| Compound | Symmetry | Method | Theoretical smallest direct gap [eV] | Theoretical E$_{g}$ (with SOC) [eV] | Theoretical minimum direct band gap with spin-orbit coupling [eV] |
|---|---|---|---|---|---|
| CeSe2S | P21/m | HSE | 1.57 | 1.37 | 1.42 |